formula & space group & case & method & result \\
\hline
RePd5 & Cmmm & - & r2SCAN+SOC & electronic DOS in a window of about ±0.2 eV centered on the Fermi energy 0.849 states/eV per atom \\
TaP & P63/mmc & - & PBEsol & electronic DOS in a window of about ±0.2 eV centered on the Fermi energy 0.449 states/eV per atom; mean magnitude of the group velocity on the Fermi surface 5.461 10⁵ m/s; Hill-averaged shear modulus GH 36.47 GPa; modulus of elasticity (Hill average) 101.6 GPa; stiffness matrix element C11 223.1 GPa; stiffness matrix element C12 202.2 GPa \\
IrCu7 & P4/mmm & - & vdW-DF-C09 & electronic DOS in a window of about ±0.2 eV centered on the Fermi energy 0.469 states/eV per atom \\
Pt2Pd2Ni5 & C2/m & - & OFR2 & electronic DOS in a window of about ±0.2 eV centered on the Fermi energy 1.373 states/eV per atom; spin polarization near the Fermi level -68.21 %; largest local magnetic moment (spin contribution) 0.822 μ_B \\
Co4PtNi3 & C2/m & -2.25% biaxial strain in the (100) plane & r2SCAN & electronic DOS in a window of about ±0.2 eV centered on the Fermi energy 1.007 states/eV per atom; spin polarization near the Fermi level -70.35 %; largest local magnetic moment (spin contribution) 1.931 μ_B \\
Ta2WMoN4 & P3m1 & at 8 GPa & PBEsol & electronic DOS in a window of about ±0.2 eV centered on the Fermi energy 0.291 states/eV per atom \\
Ti4W5 & P-3m1 & under biaxial strain of -2% in the (10-10) plane & r2SCAN & electronic DOS in a window of about ±0.2 eV centered on the Fermi energy 1.135 states/eV per atom; strain energy per atom 12.96 meV per atom; average of the two in-plane principal stresses (tension taken as positive) -6.521 GPa \\
TaNbCo4Mo2 & P-4m2 & +0.5% biaxial strain in the (001) plane & PBEsol & electronic DOS in a window of about ±0.2 eV centered on the Fermi energy 1.313 states/eV per atom; strain energy per atom 0.235 meV per atom; average of the two in-plane principal stresses (tension taken as positive) 0.896 GPa \\